cubic CaZrF6 (space group Fm-3m), compare: mixture
functional: PBEsol against the same mixture
energy in PBEsol above the mixture of its competing phases: -4 meV per atom

distrontium cuprate (Sr2CuO3) (space group Immm, No. 71)
functional: r2SCAN+rVV10
formation energy: -2.38 eV per atom

ORbSe2V2 (space group P4/mmm, No. 123)
functional: r2SCAN+rVV10
density: 4.99 g/cm³
energy above competing phases: -103 meV/atom
cohesive energy: 4.85 eV/atom
states at Fermi level: 0.25 per eV per atom

CoFe2GeO6 (space group R3, No. 146), start: HSE06
functional: G₀W₀@HSE06
band gap by G0W0 from HSE06: 2.85 eV
least direct gap within one spin by G0W0 from HSE06: 3.60 eV
splitting of the conduction edge between the spins by G0W0 from HSE06: 1.54 eV
splitting of the valence edge between the spins by G0W0 from HSE06: 0.67 eV

Be2Rh2RuZn (space group P-3m1, No. 164)
functional: the learned potential PET-MAD, at its own relaxed structure and not DFT's
volume, as a learned potential alone relaxes it: 11.60 Å³ per atom
formation energy, as a learned potential alone relaxes it: -0.342 eV per atom
energy above rivals, as a learned potential alone relaxes it: 176 meV per atom

Be2Cl6Cr (space group C2/m, No. 12)
functional: r2SCAN+rVV10
largest atomic moment: 3.40 μB
magnetisation: 0.00 T
lead of parallel spins over the best other order: -1.4 meV per magnetic atom

Li3EuMoN4 (space group I222)
functional: r2SCAN
magnetic moment: 0.67 μB per atom

MgSb5Zr3 (space group P63/mcm, No. 193)
functional: r2SCAN
magnetic moment: 0.00 μB per atom

BiLiO2 (space group Ibam, No. 72)
functional: r2SCAN
formation energy: -1.59 eV per atom

BF2O3P (space group Cc, No. 9)
functional: PBE
formation energy: -2.43 eV per atom

In2Rh3Y (space group P-3m1, No. 164)
functional: r2SCAN
bulk modulus: 149 GPa

Fe2AsSe3 (space group Pm)
functional: r2SCAN
density: 7.12 g/cm³
cohesive energy: 3.55 eV/atom
states at Fermi level: 0.06 per eV per atom

α-CdSO4 (space group Pmn21)
functional: HSE06
formation energy: -1.44 eV per atom
experiment: formation enthalpy = -222 kcal/mol (298 K)

TiNbO3 (space group R3c)
functional: r2SCAN+U
density: 5.58 g/cm³
energy above competing phases: 187 meV/atom

CsF4Lu (space group P-3m1, No. 164)
functional: r2SCAN+rVV10
density: 6.09 g/cm³
energy above competing phases: 76 meV/atom
cohesive energy: 5.41 eV/atom

Cu4Se4Ti (space group P-43m, No. 215)
functional: PBE
density: 5.65 g/cm³
energy above competing phases: 7 meV/atom
cohesive energy: 3.80 eV/atom

Cl6Cs2NaW (space group Fm-3m, No. 225)
functional: r2SCAN+rVV10
density: 4.13 g/cm³
energy above competing phases: 27 meV/atom
cohesive energy: 3.73 eV/atom

HLuO2 (space group P63/mmc, No. 194)
functional: PBE
magnetic moment: 0.00 μB per atom

K4Fe3RuO8 (space group P-4)
functional: r2SCAN
magnetic moment: 0.00 μB per atom

Li10O7Zn2 (space group P-1, No. 2), ion: Li, by: vacancy
functional: the learned potential PET-MAD (on structures that it relaxed and DFT didn't)
migration barrier for Li by vacancies, by a learned potential: 0.41 eV
migration barrier for Li by vacancies in all three directions, by a learned potential: 0.48 eV

FeO6Si2Zn (space group C2/c, No. 15)
functional: r2SCAN+U
volume: 11.3 Å³ per atom

actinium tribromide (AcBr3) (space group P63/m, No. 176)
functional: HSE06
calculated band gap: 5.17 eV

Ag2SrSiS4 (space group I-42m)
functional: HSE06
calculated band gap: 1.75 eV
experiment: band gap = 2.08 eV (tetragonal)

Al2BaZn2 (space group I4/mmm, No. 139)
functional: r2SCAN+rVV10
volume: 21.9 Å³ per atom